Simulation summary

We ran DFT (r2SCAN) on the (210) surface of LiMg2Ag [Fm-3m] and found that its γ_surf is 0.95 J/m^2.

When a (100)-oriented orthorhombic Ba2Ge2Te5 surface [No. 33] is calculated with r²SCAN+rVV10, the γ_surf is 0.48 J/m^2.

When a (10-14)-oriented rhombohedral V3ON surface [No. 148] is calculated with DFT (r2SCAN), the γ_surf is 1.95 J/m^2.

When a (110)-oriented monoclinic HfTeO5 surface [No. 15] is calculated with DFT (r2SCAN) (remark: may be polar), the γ_surf is 1.40 J/m^2.

When a (150)-oriented orthorhombic GaZn2Y surface [No. 63] is calculated with DFT (r2SCAN), the γ_surf is 1.18 J/m^2.

When a (02-1)-oriented triclinic BP7O10N6 surface [No. 1] is calculated with DFT (r2SCAN) (remark: may be polar), the γ_surf is 1.29 J/m^2.

We ran DFT (r2SCAN) on a (02-21)-oriented rhombohedral Sn4Fe6Tb surface [No. 166] and found that its γ_surf is 1.01 J/m^2.

When a (310)-oriented cubic Hf2SiN4 surface [No. 227] is calculated with DFT (r2SCAN), the γ_surf is 1.45 J/m^2.

When a (10-14)-oriented rhombohedral Ti3MgLa2Ba2O12 surface [No. 148] is calculated with DFT (r2SCAN), the γ_surf is 1.16 J/m^2.

When a (110)-oriented pyrite-type platinum diphosphide surface [No. 205] is calculated with DFT (r2SCAN), the γ_surf is 1.98 J/m^2.

When a (33-1)-oriented monoclinic HgMg2Se3 surface [No. 9] is calculated with r²SCAN+rVV10, the γ_surf is 0.51 J/m^2.

When a (01-12)-oriented trigonal Rb3Cs8O4 surface [No. 164] is calculated with r²SCAN+rVV10, the γ_surf is 0.15 J/m^2.

When the (30-1) surface of Tl3InSb2Te2Se4 [C2/m] is calculated with DFT (r2SCAN), the γ_surf is 0.21 J/m^2.

When a (13-41)-oriented rhombohedral AlNb6Ti surface [No. 166] is calculated with DFT (PBEsol), the γ_surf is 2.44 J/m^2.

We ran DFT (r2SCAN) on a (11-20)-oriented hexagonal Mg4P6N12Te surface [No. 186] (remark: may be polar) and found that its γ_surf is 1.27 J/m^2.

We ran r²SCAN+rVV10 on a (100)-oriented cubic ordered Mg0.25Hg0.75Se surface [No. 215] (remark: may be polar) and found that its γ_surf is 1.34 J/m^2.

We ran DFT (r2SCAN) on the (201) surface of SeO2 [P42/mbc] and found that its γ_surf is 0.24 J/m^2.

We ran DFT (r2SCAN) on the (20-1) surface of Hg2WO4 [C2/c] and found that its γ_surf is 0.42 J/m^2.

When SiO2 (amorphous) is measured, the mean surface energy is 0.259 J/m² (296 K, surface enthalpy, dried precipitated silica gel, heat of solution calorimetry). When the (001) facet of monoclinic SiO2 (silicon(IV) oxide) [No. 6] is calculated with DFT (r2SCAN) (remark: may be polar), the γ_surf is 1.63 J/m^2.

When a (10-17)-oriented rhombohedral BeNi3Si4 surface [No. 166] (spin-paired calculation) is calculated with DFT (r2SCAN), the γ_surf is 1.67 J/m^2.

When a (0001)-oriented rhombohedral Mo2WMgN6 surface [No. 160] is calculated with DFT (r2SCAN) (remark: may be polar), the γ_surf is 2.05 J/m^2.

When the (0001) surface of KZnAs [P-6m2] is calculated with r²SCAN+rVV10, the γ_surf is 0.56 J/m^2.

When the (001) surface of KTlGa2Te3 [C2/m] is calculated with r²SCAN+rVV10 (remark: may be polar), the γ_surf is 0.57 J/m^2.

We ran DFT (r2SCAN) on a (213)-oriented tetragonal Pt3Mg4H5 surface [No. 107] and found that its γ_surf is 0.97 J/m^2.